- bare Ge(100) in the p(2×2) buckled-dimer reconstruction, surface Ge atom (bonded to 3 Ge, and to F of the adsorbate; 0.6 Å below the adsorbate-free surface's top heavy atom) beside reacted SF4 (split into F2S (on Ge) and 2 × F (on Ge)), coverage 0.78 per nm²: r²SCAN on r²SCAN+rVV10 geometries (remark: other products may be lower) Q_Bader of Ge (ground state) 0.67 e, Bader charge on Ge in the core-hole state, including the charge of the hole 0.47 e
- wurtzite AlN in P63mc, Be on Al's site next to Ge on Al's site, charge 0, atom: Ge with 4 N at 1.86 to 1.89 Å, part of the defect: r2SCAN meta-GGA QTAIM atomic charge of Ge in the ground state 2.02 e
- extra germanium atom in organosilicate glass (SiCOH) in which every Si bears one methyl group, charge 0, mean over cells: r2SCAN meta-GGA (remark: the glass is a bond-switching model) QTAIM charge of Ge at the transition state of migration 0.20 e, net spin moment at the migration saddle point 0.0 μB, nearest-neighbor distance of Ge at the transition state of migration 1.81 angstrom, E_strain(TS) of the amorphous host, migration 0.95 eV
- PtAl₂ in Fm-3m, cubic, Ge diffusion via vacancies, on Al's site, paired with a vacancy of Al: r2SCAN meta-GGA Bader charge of Ge in the lowest-energy configuration 0.28 e, magnetic moment of Ge in the lowest-energy state 0 μB, defect relaxation volume in the ground state -5.4 Å3, shortest Ge-Pt distance in the lowest-energy state 2.54 angstrom, shortest Ge-Al distance in the lowest-energy state 2.94 angstrom